Simulation summary

HSE06 run on KAl5Sb4Te2 (I-4m2) finished: theoretical lowest direct bandgap = 1.74 eV, theoretical SOC-corrected band gap = 1.54 eV
HSE06 run on BiSc3S6 (P21/m) finished: theoretical lowest direct bandgap = 2.46 eV, theoretical SOC-corrected band gap = 1.97 eV
r2SCAN run on Zr3Fe3SiP2 (P-62m), interstitial hydrogen atom finished: H binding energy (one added atom) = -0.29 eV, effective volume of one added hydrogen atom = 1.7 Å^3, change in the cell's net magnetic moment due to a single hydrogen interstitial = 0.04 μB
r2SCAN run on V3Tc2 (I4/mmm), (001) surface finished: γ_surf = 3.55 J m⁻²
r²SCANh run on Bi8AuSc7(BO3)16 (P-1) finished: formation energy from the elements = -2.51 eV/atom
r2SCAN run on Fe2NiAl3 (Pmmm) finished: atomic volume = 12.4 A^3/atom
r2SCAN run on InGaN2 (I-42d) finished: theoretical density = 6.62 g/cm³, formation energy with respect to competing phases = 33 meV/atom, E_coh = 4.05 eV/atom
r²SCAN+U run on columbite-type nickel(II) metavanadate (Pbcn) (remark: the magnetic order is undecided) finished: maximum magnetic moment on an individual atom = 1.67 μB, saturation magnetization = 0.26 T, energy change from FM to the most stable non-FM ordering = 0.0 meV per magnetic atom
r2SCAN run on EuTa7O19 (P6322) (remark: the magnetic order is undecided) finished: total magnetic moment per atom = 0.00 μB/atom
r²SCAN+rVV10 run on KGaOS (Cmcm), (010) surface finished: ionisation energy = 6.18 eV
PBEsol run on CuPdTe (P4/nmm) finished: formation energy from the elements = -0.16 eV/atom
r2SCAN run on TaNi7P2 (I4/mmm), (116) surface, no spin finished: γ_surf = 1.65 J m⁻²